{"compound": "Au6TiY", "space_group": "Pmm2, no. 25", "system": "neutral Vac(Y) center, 32-atom cell, from the pure elements", "method": "PBEsol", "formation energy E_f [eV]": 4.0}
{"compound": "MnAl3", "space_group": "I4/mmm", "system": "Ga substituting for Al (site 1 of 2), 1 in 27", "method": "PBEsol", "substitution energy E_sub [eV]": 0.1}
{"compound": "Pd6NiAl2", "system": "(001) film, about 12 Å thick ({110} on the underlying tetragonal axes), with Mg for the outermost Al", "method": "r2SCAN", "remark": "doubtful", "vacuum work function [eV]": 4.4}
{"compound": "SnHfSe2Te2", "space_group": "P3m1, no. 156", "system": "Cl(Te) center (next to 3 Sn), 1 in 8", "method": "r2SCAN+rVV10", "density of electronic states g(E) within roughly 0.4 eV on either side of the Fermi level [states/eV per atom]": 0.208}
{"compound": "TiMn2Se4", "space_group": "Cm, no. 8", "method": "PBEsol", "volume per atom [Å³ per atom]": 18}
{"compound": "Ta2WB2", "space_group": "P4/mbm", "system": "(100) surface, 18.2 Å film", "method": "r2SCAN", "surface energy [J m-2]": 3.9}
{"compound": "Be2SSe", "space_group": "I-42d", "system": "Sb substituting for S, 1 in 8", "method": "LDA", "remark": "doubtful: it includes the strain energy of another functional's geometry", "substitution energy E_sub [eV]": 4.0}
{"compound": "AlHfSr2O6", "space_group": "Fm-3m, no. 225", "system": "neutral Vac(Hf) center, 40-atom cell, from the pure elements", "method": "BLYP", "remark": "doubtful: it includes the strain energy of another functional's geometry", "formation energy E_f [eV]": 16.4}
{"compound": "In2ZnMg5", "space_group": "C2/m, no. 12", "system": "Pb(In) center, 1 in 8", "method": "r2SCAN+SOC", "remark": "doubtful: it includes the strain energy of another functional's geometry", "substitution energy E_sub [eV]": 0.2}
{"compound": "GaRuMnTa(1 1 0) slab", "space_group": "F-43m, no. 216", "system": "8.5 Å film", "method": "HSE06", "magnetic moment [μ_B/atom]": 0.5}
{"compound": "ZnNi3Sc2(10-10) slab", "space_group": "P63/mmc, no. 194", "system": "4.3 Å film", "method": "PBEsol", "theoretical band gap [eV]": 0.0}
{"compound": "Sr2CuCrO3S", "space_group": "P4/nmm", "system": "(100) surface, 3.9 Å film", "method": "r2SCAN+rVV10", "remark": "doubtful: it includes the strain energy of another functional's geometry", "surface energy [J m-2]": 1.1}